First-principles data

Compound & Symmetry & Case & Functional & Calculated band-gap energy [eV] \\
\hline
tetragonal SnPb4Se5 & I4/mmm, No. 139 & (100) surface, 8.6 Å film & DFT (PBEsol) & 0.73 \\
orthorhombic Pt3Sc2Si2 & Pbam, No. 55 & (010) surface, 4.3 Å film & DFT (PBEsol) & 0.00 \\
monoclinic Pt2SnS3Se3 & Cm, No. 8 & - & HSE06@PBE & 0.52 \\
rhombohedral ordered Cs0.5Rb0.5F & R-3m, No. 166 & (11-20) surface, 4.2 Å film & WC & 4.74 \\